MACE-MPA-0 (machine-learned potential) predicts that Hg3MgS2SeTe (Cm, #8) has a transverse acoustic velocity vT in polycrystalline form of 1.438 km/s and an elastic-constant Debye temperature TD of 155.7 K.
LDA+U gives AlVO4 (aluminum vanadate) (F-43m, #216) (remark: doubtful) a mh* (harmonic average over directions) of 1.753 mₑ.
r2SCAN+D3(BJ)-ATM gives AuCuIn4Sc6 (I4/mmm, #139) (+1.5% biaxial strain in the (001) plane) a volume per atom of 20.9 Å³ per atom.
LDA gives CdPbS2 (C2/m, #12) (remark: doubtful: it includes the strain energy of another functional's geometry) a ΔHf of -0.59 eV/atom.
PBEsol predicts that Cs2F2H4K3Na (C2, #5) (+1% biaxial strain in the (001) plane) has a computed electronic band gap of 3.06 eV.
rVV10 predicts that BrGaI2 (Cm, #8) (on the lattice of AlBrI2) has a min. optical phonon freq. at Γ (imag. as negative) of 33.20 cm-1.
EAM (force field) predicts that 4H hexagonal silver (+2.4% uniaxial strain along [11-20], other dimensions held) (remark: without LO-TO splitting) has a highest-frequency Γ mode without LO–TO splitting of 164 cm-1.
r²SCAN predicts that AlAsIn4P4 (Imm2, #44) has a ΔHf of -0.43 eV/atom.
SevenNet-0 (machine-learned potential) predicts that F6SnSr (Fm-3m, #225) has a min. optical phonon freq. at Γ (imag. as negative) of -32.34 cm-1.
rVV10 predicts that BiGaTe3 (Cmc21, #36) has a min. optical phonon freq. at Γ (imag. as negative) of 15.48 cm-1.
r2SCAN+D3(BJ) gives Ge3S4Se4Si (P1, #1) a maximum zone-centre vibrational frequency of the computational cell of 532.1 cm-1 and a mixing energy relative to SiSSe and GeSSe in the P21/c structure of 0.529 meV per atom.
PBEsol predicts that KNa2Sb (Fm-3m) (+1.6% biaxial strain in the (001) plane) has a volume per atom of 28.9 Å³ per atom.
PET-OMat-S (machine-learned potential) predicts that Bi2InS4Tl (R-3m, #166) (1 + 1 superlattice) has a ΔHf of -0.39 eV/atom.
r2SCAN+D3(BJ)-ATM gives KScO2 (P63/mmc) a min. optical phonon freq. at Γ (imag. as negative) of 78.79 cm-1, a mean high-frequency relative permittivity of 3.615, a long-wavelength index of refraction (isotropic average) of 1.901 and a birefringence Δn (ne − no) of -0.162.
HISS gives GeSi (P-4m2, #115) a computed minimum direct band gap of 1.329 eV.
PET-OMAD-S (machine-learned potential) gives CsO2Tl (R3m, #160) a min. optical phonon freq. at Γ (imag. as negative) of 49.43 cm-1, a lattice thermal conductivity (κxx + κyy + κzz)/3 at 300 K of 3.240 W/(m K), a phonon thermal conductivity perpendicular to the c-axis at 300 K of 3.511 W/(m K), a κL along the c axis at 300 K of 2.696 W/(m K) and an orientation-averaged phonon thermal conductivity at 300 K for isotopically pure material of 3.241 W/(m K).
LDA predicts that Co6Sc3TiZr2 (Cmmm, #65) has a net magnetic moment μ of 0.00 Bohr magnetons per atom.
HSE06 gives ScSe2Tl (P63/mmc, #194) a computed minimum direct band gap of 2.122 eV.
SevenNet-0 (machine-learned potential) predicts that Pb5S4Te (I-4m2, #119) has a volume per atom of 38.1 Å³ per atom.
PBEsol predicts that FeInPt2 (P4/mmm, #123) (remark: not the ground state) has a min. optical phonon freq. at Γ (imag. as negative) of 76.60 cm-1.
HSE06 gives Cd2S3SeZn2 (R3m, #160) a volume per atom of 23.5 Å³ per atom.
N12 predicts that Zn2SnTe2Se2 (P2) (at 6 GPa) has a computed electronic band gap of 0.00 eV.
LDA gives C5Sn3 (P-43m, #215) an electronic DOS in a window of about ±0.2 eV centered on the Fermi energy of 0.140 states/eV per atom.
evGW0@r2SCAN predicts that Al2BP3 (P3m1, #156) (+1% uniaxial strain along [0001]) has a computed minimum direct band gap of 2.389 eV.